PET-OMat-S (machine-learned potential) run on YSc4N5 in R-3m finished: Voigt–Reuss–Hill shear modulus = 140.4 GPa, E_Hill = 335.9 GPa, C11 = 372.9 GPa, C12 = 94.49 GPa, C13 = 82.94 GPa, C33 = 388.9 GPa
PET-OMat-S (machine-learned potential) run on Cr3MnGaIn in P4mm finished: Voigt–Reuss–Hill shear modulus = 74.71 GPa, E_Hill = 188.3 GPa, C11 = 244.1 GPa, C12 = 94.21 GPa, C13 = 98.61 GPa, C33 = 145.0 GPa